Calculated properties

| crystal | space group | system | functional | remark | result |
|---|---|---|---|---|---|
| aluminum nitride | - | B_Al-Be_Al, charge 0, spin 1/2, about C1 symmetry, nucleus: N with 4 Al at 1.87 to 1.90 Å, 2.93 Å from the atom with the most spin | PBEsol on HSE06 geometries | - | isotropic ¹⁴N hyperfine coupling a 1.25 MHz; axial ¹⁴N hyperfine coupling b (A∥ = a + 2b) 1.73 MHz; quadrupole coupling eQVzz/h of ¹⁴N -0.10 MHz; net spin on the atom (in its Voronoi cell) 0.031 electrons |
| monoclinic zirconia | - | Hf_Zr-Ti_Zr, charge -1, spin 1/2, about C1 symmetry, nucleus: O with 2 Zr at 2.04 to 2.06 Å and 1 Ti at 2.06 Å, 2.06 Å from the atom with the most spin | DD-PBE0 on HSE06 geometries | - | isotropic ¹⁷O hyperfine coupling a 2.68 MHz; axial ¹⁷O hyperfine coupling b (A∥ = a + 2b) -1.09 MHz; quadrupole coupling eQVzz/h of ¹⁷O -0.54 MHz; net spin on the atom (in its Voronoi cell) 0.000 electrons |
| amorphous In-Ga-Zn oxide (In:Ga:Zn = 5:1:6) | - | O atom (of a hydroxyl; neighbours In at 2.19 Å (which has 5 O), In at 2.19 Å (6 O), In at 2.25 Å (5 O); H at 0.969 Å; 0.97 Å from the defect) at interstitial H (charge +1; as a hydroxyl; nearest metals In at 2.5 Å, In at 2.6 Å, In at 2.7 Å, Ga at 2.7 Å and Zn at 3.0 Å), 1 eV broadening, energy scale calibrated to ZnO's measured peak | LAK with a full core hole on r²SCAN geometries | not checked against measurements; a learned potential made the glass | peak cross-section of the O K-edge absorption (1st of 3 peaks) 1.75 Mb; peak cross-section of the O K-edge absorption (2nd of 3 peaks) 0.87 Mb; peak cross-section of the O K-edge absorption (3rd of 3 peaks) 0.72 Mb |
| tetragonal germanium dioxide | - | Ga_Ge-Si_Ge, charge 0, spin 1/2, about Cs symmetry, nucleus: Ga with 6 O at 1.89 to 2.08 Å, part of the defect, 2.08 Å from the atom with the most spin | PBEsol on HSE06 geometries | the isotropic part lacks core polarization | isotropic ⁶⁹Ga hyperfine coupling a -29.6 MHz; axial ⁶⁹Ga hyperfine coupling b (A∥ = a + 2b) -0.40 MHz |
| amorphous InGaZnO₄ cooled from the melt at 3 K/ps | - | O atom (of a hydroxyl; neighbours Ga at 1.95 Å (which has 5 O), In at 2.12 Å (6 O); H at 0.982 Å; 0.98 Å from the defect) at interstitial H (charge +1; as a hydroxyl; nearest metals Ga at 2.3 Å, Ga at 2.6 Å, In at 2.8 Å, Zn at 2.9 Å and In at 3.0 Å) | HSE06 ΔSCF on r²SCAN geometries | a learned potential made the glass; includes a lasting rearrangement of the glass; without the cell's charged background, about 0.2 eV higher per unit of positive charge | core-level O 1s binding-energy shift (relative to its element's mean in the defect-free film) 0.76 eV |
| amorphous In-Zn oxide (In:Zn = 1:2) | - | Zn atom (bonded to 4 O; 3.39 Å from the defect) at an O vacancy (charge 0; the missing O was bonded to 1 In and 3 Zn; nearest metals Zn at 1.5 Å, Zn at 1.7 Å, Zn at 1.8 Å, In at 2.8 Å and In at 2.9 Å) | LAK on r²SCAN geometries | such values missed their lab check; a learned potential made the glass | quadrupole coupling C_Q of ⁶⁷Zn 16.8 MHz |
| hydrogen-passivated (2×1) reconstruction of the silicon (001) surface, outside the reaction site | - | reaction PH2C(CH3)3(g) → PH2* + C(CH3)3* (dissociative adsorption) at the two atoms of one dimer (bare Si and bare Si), 2.36 nm² simulation cell | r²SCAN+rVV10 | - | length of the new P-Si bond in the product 2.28 Å; length of the new C-Si bond in the product 1.93 Å |
| TiSi2 | Cmcm | Sn on Ti's site | PBEsol on r²SCAN geometries | not checked against measurements | solution energy (against bulk Sn and bulk Ti) 6.13 eV |
| aqueous Si-O bond scission in Si(NH₂)(OH)₂-OSiH₃, a silicon oxynitride cluster, by HF in the presence of H₃PO₄ | - | associative mechanism, 3 additional explicit waters, preformed etchant complex at 1 mol/L | B3LYP-D4/C-PCM | this method missed its lab check; probably overstates the barrier, as another protonated group would leave first | Gibbs energy rise at 25 °C (between the two points that set ωB97M-V's barrier) 51.2 kJ/mol |
| amorphous In-Ga-Zn-O (In:Ga:Zn = 5:1:3) | - | O atom (neighbours Zn at 1.88 Å (which has 4 O), In at 2.05 Å (5 O), In at 2.09 Å (6 O); 3.1 Å from the defect) at interstitial H (charge -1; as H on metal; nearest metals In at 1.8 Å, In at 2.0 Å, Zn at 2.5 Å, Zn at 2.7 Å and In at 2.9 Å) | LAK ΔSCF on r²SCAN geometries | not checked against measurements; a learned potential made the glass; usually not the lowest form at this charge; without the cell's charged background, about 0.2 eV higher per unit of positive charge | core-level O 1s binding-energy shift (relative to its element's mean in the defect-free film) -0.34 eV |
| unsupported 6-cation-layer ZrO₂ (001) slab cleaved from the antipolar Pbca phase | - | Miller indices referred to the 10.1 × 5.3 × 5.1 Å cell, unpassivated, 1 Ti_Zr per 53 Å² surface cell, dopants in the outermost cation layer | r²SCAN+rVV10 | this method missed its lab check | segregation energy from the film's middle (negative if favorable) -0.908 eV per Ti |
| (101) surface of α-cristobalite SiO₂ with 4.9 Q³ silanols/nm² | - | band of the Si-O stretch of O bonded to Hf and Si (mixed with the Hf-O stretch of O bonded to Hf and Si; one mode per cell) at the reacting site after the step O-HfI3* + H2S → O-HfI2(SH)* + HI (earlier: HfI4 binds at O-H and loses I as HI), slab model with a cell area of 1.6 nm² | rev-vdW-DF2 | the product may have lower forms | mean length of the stretching bonds 1.630 Å |
| bixbyite In₂O₃(111) with a bridging hydroxyl coverage of 3.4 OH/nm² | - | reaction O-InMe(dmp)* + H2O → O-In(OH)(dmp)* + CH4 (co-reactant's ligand exchange; following O-H* + InMe2(dmp) → O-InMe(dmp)* + CH4; the grafted In is bonded to one O and one OH of the surface; dmp = 3-dimethylaminopropyl), 1.78 nm² simulation cell | r²SCAN+rVV10 | - | length of the new In-O bond in the product 2.06 Å; length of the new H-O bond in the product 0.96 Å |
| an extra Ge atom in amorphous SiOₓ with x = 1.5 | - | mean over cells' lowest sites | HSE06 on r²SCAN geometries | not checked against measurements; the glass is a bond-switching model; charge or spin leaves the guest in some cells | transition level above valence band (+2/+1) 0.10 eV; transition level above valence band (+1/0) 0.81 eV |
| amorphous In-Zn oxide (In:Zn = 5:1) | - | O atom (bonded to 3 In and 1 Zn; 2.79 Å from the defect) at an O vacancy holding one H (charge +1; as H on metal; the missing O was bonded to 4 In; nearest metals In at 2.1 Å, In at 2.2 Å, In at 2.2 Å, In at 2.4 Å and In at 3.8 Å) | r2SCAN | such values missed their lab check; a learned potential made the glass; includes a lasting rearrangement of the glass | quadrupole coupling C_Q of ¹⁷O 2.83 MHz; field-gradient asymmetry η 0.32 |
| beryllium-doped ZrO₂ in the polar Pca2_1 phase, Be on 3.12% of cation sites with compensating V_O on 1.56% of O sites | - | ε = +2% (biaxial), (111) film, Zr₃₁BeO₆₃ SQS supercell, uniform P reversal, spacer and polar layers trading places | PBEsol | not checked against measurements | energy of the reversed state relative to the start, with the dopants left in place -0.8 meV per formula unit; spontaneous polarization (half the charge switched along c) 40.3 μC/cm² |
| C on Si's site near the interface of SiO2 on 4H-SiC(1-100) | - | 0.3 Å into the 4H-SiC from interface 2, at a site bonded to 3 C + 1 O | HSE06 | one site in one model | net spin moment (charge state -1) 1 μB; length of the C atom's shortest bond, to C (charge state -1) 1.574 Å; intrinsic atomic orbital (IAO) charge of the C atom (charge state -1) 0.02 e; largest Hirshfeld spin of one atom, on C (charge state -1) 0.51 μB |
| amorphous In-Ga-Zn-O (In:Ga:Zn = 1:4:1) | - | O atom (bonded to 1 In, 1 Ga and 1 Zn at 1.82 to 2.12 Å), undefected host, quenched structure no. 6 | r²SCAN with semicore states | such values missed their lab check; a learned potential made the glass; the sign means little, as η is near 1 | quadrupole coupling C_Q of ¹⁷O -4.36 MHz |
| amorphous gallium-zinc oxide (5:1 Ga:Zn) | - | O atom (bonded to 3 Ga; 3.44 Å from the defect) at an O vacancy (charge 0; the missing O was bonded to 3 Ga; nearest metals Ga at 1.4 Å, Ga at 1.6 Å, Ga at 2.6 Å, Ga at 3.3 Å and Ga at 3.3 Å) | LAK on r²SCAN geometries | such values missed their lab check; a learned potential made the glass; includes a lasting rearrangement of the glass | quadrupole coupling C_Q of ¹⁷O 3.92 MHz |
| the reaction SiClN(CH3)2* → N(CH3)2* + SiCl* on Mo/Si-terminated tetragonal MoSi2(110) | - | - | rev-vdW-DF2 | - | N-Si distance in the transition state (breaking bond) 2.64 Å; magnitude of the transition state's imaginary frequency (rigid slab) 148 cm-1; net Bader charge on the adsorbate in the transition state -0.65 e; zero-point correction to the forward barrier -0.07 eV |
| amorphous gallium-zinc oxide (1:1 Ga:Zn) | - | O atom (bonded to 2 Ga and 1 Zn at 1.84 to 1.97 Å) (the higher in coupling of 2 such), undefected host, quenched structure no. 3 | LAK on r²SCAN geometries | such values missed their lab check; a learned potential made the glass | quadrupole coupling C_Q of ¹⁷O 5.60 MHz |
| reaction Rh(C2H4)2(Cp)* + H* → Rh(C2H4)2* + CpH* on Rh(100) | - | - | RPBE//rev-vdW-DF2 | this method puts whole depositions too far uphill; an adsorbate's ring lies on the surface, and has nearly left its metal | reaction energy (each species adsorbed separately) -0.83 eV |
| the reaction CH3O* → CH3* + O* on Al/Ru-terminated RuAl(110) | - | - | rev-vdW-DF2 | - | C-O distance in the transition state (breaking bond) 1.83 Å; magnitude of the transition state's imaginary frequency (rigid slab) 540 cm-1; net Bader charge on the adsorbate in the transition state -1.08 e; zero-point correction to the forward barrier -0.11 eV |
| amorphous indium-gallium oxide (3:1 In:Ga) | - | In atom (bonded to 5 O; 3.48 Å from the defect) at interstitial H (charge -1; as H on metal; nearest metals In at 1.8 Å, In at 2.1 Å, In at 2.8 Å, In at 2.9 Å and In at 3.5 Å) | r2SCAN | such values missed their lab check, which had only other elements; a learned potential made the glass; usually not the lowest form at this charge | quadrupole coupling C_Q of ¹¹⁵In 264 MHz; field-gradient asymmetry η 0.06 |
| the aqueous oxidation of the Si-H bond of SiH2(GeH3)-H (a cluster model of SiGe) by H2O2 with NH3 | - | 3 further explicit waters, etchant at 1 mol/L, its parts already together, multistep oxidation | B3LYP-D4/C-PCM | this method missed its lab check | Gibbs energy rise at 25 °C (between the two points that set ωB97M-V's barrier) 106.4 kJ/mol |
| monoclinic HfO2 | P21/c | Nb on Hf's site next to a vacancy of O, charge -3, spin 1, on the O site with 3 Hf at a mean 2.08 Å, about C1 symmetry, nucleus: Hf with 7 O at 2.04 to 2.26 Å, 3.85 Å from the atom with the most spin | r²SCAN on HSE06 geometries | hardly checked against measurements for such a metal; the ground state is unsure; the isotropic part lacks core polarization | isotropic ¹⁷⁷Hf hyperfine coupling a 4.99 MHz; axial ¹⁷⁷Hf hyperfine coupling b (A∥ = a + 2b) 0.20 MHz |
| GeSe₂ glass | - | reaction Ge-Se + HF → Ge-F + H-Se of one molecule with one Ge-Se bond, one bond chosen as representative, 2.38 Å long, coordination 4 Se at the attacked Ge and 2 Ge at the leaving Se, angle at that Se 80° | r²SCAN on r²SCAN+rVV10 geometries | not checked against measurements; a learned potential made the glass | energy of the molecule beside the bond before it reacts (relative to the free gas and the empty glass) -0.24 eV |
| rutile tin dioxide | P4₂/mnm | N_O-Nb_Sn, most favourable atomic arrangement for each defect charge | HSE06 | the pair may not be bound; the supercell may bias an open shell's anisotropy; not checked against measurements | lowest principal value of the elastic dipole (positive if it expands the crystal) (charge +1, Fermi level at the valence band top) -1.3 eV; middle principal value of the elastic dipole (positive if it expands the crystal) (charge +1, Fermi level at the valence band top) 1.4 eV; highest principal value of the elastic dipole (positive if it expands the crystal) (charge +1, Fermi level at the valence band top) 2.2 eV |
| hafnium diboride | P6/mmm | chlorine trapped by the hafnium vacancy, Cl neighboring 4 B and 2 Hf, vacancy creation included, reference states: Cl₂(g) for added Cl, elemental hafnium for removed Hf | RPBE on rescaled r²SCAN geometries | not checked against measurements | solution energy (without zero-point energy) 9.20 eV; solution energy (with zero-point energy from r2SCAN) 9.24 eV |
| amorphous Ga-Zn oxide (Ga:Zn = 1:5) | - | Zn atom (with a share of the trapped electrons; neighbours O at 1.99, 2.05 and 2.10 Å; nearest metal Zn at 2.61 Å; 1.9 Å from the defect) at an O vacancy holding one H (charge -1; as H on metal; the missing O was bonded to 4 Zn; nearest metals Zn at 1.9 Å, Zn at 2.0 Å, Zn at 2.1 Å, Zn at 2.2 Å and Zn at 3.4 Å) | HSE06 ΔSCF on r²SCAN geometries | not checked against measurements; a learned potential made the glass; it may ionize in a larger cell; metals trap two of the electrons, and in HSE06 such forms are almost never as stable as charge +1; without the cell's charged background, about 0.2 eV higher per unit of positive charge | core-level Zn 2p binding-energy shift (relative to its element's mean in the defect-free film) -0.47 eV |
| Cu(111) (clean surface) | - | C atom (bonded to 3 H and Si; one of 2 alike) of intact adsorbed SiH2Me2, adsorbed at an areal density of 1.14/nm² | PBEsol ΔSCF on r²SCAN+rVV10 geometries | not checked against measurements | core-level C 1s binding-energy shift (relative to C bonded to 3 H and Si in gaseous SiH2Me2, after adding the adsorbate-free surface's work function) -1.25 eV |
| gallium nitride | - | Li_Ga-Mn_Ga, charge 0, spin 1, about Cs symmetry, nucleus: Ga with 4 N at 1.93 to 2.02 Å, 3.19 Å from the atom with the most spin | r²SCAN on HSE06 geometries | the isotropic part lacks core polarization; in a test radical the isotropic part was over 25% off the all-electron value | isotropic ⁶⁹Ga hyperfine coupling a 25.8 MHz; axial ⁶⁹Ga hyperfine coupling b (A∥ = a + 2b) 1.46 MHz |